{"formula": "ScCo0.75Pt0.25Si", "sg": "Pnma, #62", "case": "disordered solid solution", "xc": "r2SCAN meta-GGA", "average volume per atom [Å³/atom]": 15.1}
{"formula": "SrAg2Ge2", "sg": "I4/mmm", "case": "(001) surface, ending in half a plane of Ag over Ge", "xc": "r2SCAN meta-GGA", "vacuum work function [eV]": 4.13}
{"formula": "monoclinic ordered In1.75Ga0.25O3", "sg": "C2/c, #15", "case": "paired Ga-on-In and In-on-Ga antisites, charge: 0", "xc": "r2SCAN meta-GGA", "formation energy of a close antisite pair [eV]": 0.09}
{"formula": "hexagonal Dy2O3", "case": "native Dy interstitial (Dy_i)", "xc": "HSE06 hybrid DFT", "remark": "4f levels left out", "(-1/0) defect level above the top of the valence band [eV]": 5.65, "(-1/0) defect level below the bottom of the conduction band [eV]": 0.10}
{"formula": "3R-MoTe2", "case": "F substitutional on Te (F_Te), site at 0 0 0.25, multiplicity 3, Wyckoff letter a", "xc": "HSE06 hybrid DFT", "(0/+1) defect level above the top of the valence band [eV]": 0.61, "(0/+1) defect level below the bottom of the conduction band [eV]": 0.64}
{"formula": "cubic Ni2Ce", "sg": "Fd-3m, #227", "case": "paired Ce-on-Ni and Ni-on-Ce antisites, charge: 0", "xc": "r2SCAN meta-GGA", "formation energy of a close antisite pair [eV]": 1.52}
{"formula": "hexagonal Mn2Hf", "sg": "P6_3/mmc, #194", "case": "(10-11) surface, top layer a half layer of Mn, then 2 Mn", "xc": "r2SCAN meta-GGA", "outward relaxation of surface Mn atoms relative to the slab center [Å]": -0.14}
{"formula": "YbAu4", "sg": "I4/m", "case": "(110) surface, ending in Au over Au and Yb", "xc": "r2SCAN meta-GGA", "outward relaxation of surface Au atoms relative to the slab center [Å]": -0.16}